Ca2NiRu2 (R-3m) | PBEsol | formation energy per atom: 0.17 eV/atom
Ba2Sr2O(O2)3 (P4/m), (120) slab | band alignment in G0W0 (on r²SCAN's bands) (remark: a learned potential puts a cut that couldn't be used 0.07 J/m² lower; the crystal distorts in a learned potential) | IP (G0W0, most stable surface): 4.91 eV | depth of the G0W0 quasiparticle conduction band edge below the vacuum level: -0.18 eV
K3LaF6 (Ia-3), (111) slab | r²SCAN+rVV10 (remark: perhaps lowered by a distortion) | specific surface energy: 0.31 J m⁻²
Sr10V6O25 (P-6), (10-11) slab | r²SCAN+rVV10 | specific surface energy: 0.87 J m⁻²
La16Rh15In8C (Imm2) | r2SCAN | cell volume per atom: 23.3 Å3/atom
FrRb11(OCN)11(SCN) (P1) | r²SCANh | magnetic moment: 0.00 Bohr magnetons per atom
LiCa2Mg2AlN4 (C2/m) | r²SCAN+U ΔSCF, scaled to measurement | estimated E_abs (Ce³⁺, lowest 4f→5d): 1.68 eV
trigonal lithium niobate, (01-12) slab | r2SCAN | specific surface energy: 0.89 J m⁻²
Ba4Sb2Te (Pnma) | r²SCAN+rVV10 | cell volume per atom: 44.4 Å3/atom
KSc17Se25 (Cm) | r2SCAN | weighted surface energy of the Wulff shape: 0.20 J m⁻² | largest {hkl} Wulff area fraction: 74 % | flatness of the Wulff construction: 5.8 | equilibrium crystal shape (ECS) elongation: 1.02 | Wulff shape sphericity Ψ: 0.56 | 5 nm particle formation energy: -1.850 eV/atom
YAlBr6 (C2/c) | r²SCAN+U ΔSCF, scaled to measurement | estimated E_abs (Ce³⁺, lowest 4f→5d): 3.47 eV
ScHf3N4 (Pm-3m), face: (5 1 1) | r2SCAN | {511} Wulff area fraction: 2 %
CsHf12In3Bi3 (Amm2) | r²SCAN+rVV10 | equilibrium crystal shape (ECS) elongation: 1 | flatness of the Wulff construction: 3.04 | largest {hkl} Wulff area fraction: 59 % | weighted surface energy of the Wulff shape: 0.85 J m⁻² | 5 nm particle formation energy: 0.030 eV/atom | Wulff shape sphericity Ψ: 0.75
Th2N2Te (P-3m1) | HSE06 | computed Eg (direct): 1.56 eV | crystal density: 9.48 g/cm³ [expt.: Th2N2Te ((Na0.25Bi0.75)2O2Cl type, I4/mmm): density = 9.44 g/cm³ (X-ray density)]
CaTh4(AsO4)6 (I-4m2) | DD-RSH-CAM with spin-orbit coupling | computed VBM–CBM gap: 7.33 eV
Pt3AuS4 (Cmmm) | r2SCAN | magnetic moment: 0.00 Bohr magnetons per atom
Rb4Sc3O6 (P-62m) | r²SCAN+rVV10 | cell volume per atom: 22.3 Å3/atom
InGa4Sb5 (I-4), (100) surface | r2SCAN | specific surface energy: 0.62 J m⁻²
Ta10Ge6Si (P-31m), (10-11) slab | r2SCAN | WF: 4.02 eV
MnRhTe4 (P2_1/m) | r2SCAN | weighted surface energy of the Wulff shape: 0.36 J m⁻² | largest {hkl} Wulff area fraction: 22 % | flatness of the Wulff construction: 1.19 | equilibrium crystal shape (ECS) elongation: 1.7 | Wulff shape sphericity Ψ: 0.86 | 5 nm particle formation energy: -0.315 eV/atom
HgIn4Te2Se (P2/m), (111) surface | r²SCAN+rVV10 | WF: 4.30 eV
Cu2ZnSnSe4 (I-42m), interstitial H | r²SCAN, against HSE06's band edges | H⁺ interstitial formation energy at the valence band edge: 1.19 eV
Ba3SiTe3Se2 (Pccn) | SCAN | magnetic moment: 0.00 Bohr magnetons per atom
HfPt5Zn (P4/mmm) | r2SCAN | cell volume per atom: 16.2 Å3/atom
AcTe3 (Cmcm), (010) surface | r²SCAN+rVV10 | WF: 5.36 eV
CdZn3Sb2N6 (P2_1), (001) slab | r²SCAN+rVV10 | ionization potential (IP): 5.40 eV
ErCu2Al3 (P6/mmm) | a learned potential, on slabs that it relaxed and DFT didn't | area-weighted surface energy of the Wulff shape (MLIP-relaxed slabs, no DFT relaxation): 1.59 J m⁻² | area fraction of the dominant facet family in the Wulff shape (MLIP-relaxed slabs, no DFT relaxation): 31 % | flatness of the equilibrium crystal shape from slabs relaxed with a machine-learning potential rather than DFT: 1 | elongation of the equilibrium crystal shape from slabs relaxed with a machine-learned potential rather than DFT: 1.15 | ECS sphericity from MLFF-relaxed slabs without DFT relaxation: 0.97
W5Re2O22 (Cmc2_1) | r²SCAN+U+rVV10 | magnetic moment: 0.00 Bohr magnetons per atom
Pt2Nb11N10 (R3m) | r2SCAN | crystal density: 9.68 g/cm³ | E_compound − E_competing phases: 58 meV per atom | cohesive energy (E_coh): 6.84 eV/atom | N(EF): 0.17 per eV per atom
TiSn4Ge3O12 (P-1), neutral V(Ti) | r2SCAN (remark: unsure) | change in net spin moment caused by a single vacancy: 0.00 μB
Tl2Ti2O5 (C2/m) | HSE06 | computed Eg (direct): 3.37 eV | computed band gap with SOC: 3.23 eV
Hf2Zn2GeSi (I4mm) | r2SCAN | cell volume per atom: 16.5 Å3/atom